Simulation summary

WTeO₅ [P2₁] by r2SCAN+rVV10 -> shear modulus 27 GPa, Young's modulus 65 GPa
Ba₂Os₂Cu₄P₅ [I4/mmm] by r²SCAN -> computed band gap 0.00 eV
SnTaS₃ [P1] by r2SCAN+rVV10 -> formation energy -0.91 eV per atom
MgAl₂Se₄ [R-3m] by HSE06+D3 -> volume 22.9 Å³ per atom